Calculated properties

1. Pd₇Ir₂Ta₃ in C2/m: r2SCAN formation energy -0.47 eV/atom
2. L12 Ir₃Zr in Pm3̄m: PBE formation energy -0.74 eV/atom
3. α-zinc metaphosphate in C2/c: r2SCAN formation energy -2.22 eV/atom; vs observed: ZnP2O6 (phase not stated): formation enthalpy = -2.399 eV/atom (single crystal, 298.15 K)
4. ordered CsAgI₀.₅Br₁.₅ in P4̄m2: r2SCAN+rVV10 formation energy -1.19 eV/atom
5. D8m pentatungsten trisilicide: r2SCAN formation energy -0.16 eV/atom; vs observed: formation enthalpy = -195 kJ/mol, or -0.252 eV/atom (tetragonal, 298 K)
6. Ga₄Re₅Si₆ in P4/n: r2SCAN formation energy -0.30 eV/atom
7. PtBa₂H in P3̄m1: r2SCAN+rVV10 formation energy -0.59 eV/atom
8. GdLa₃O₆ in Pm: r2SCAN formation energy -3.67 eV/atom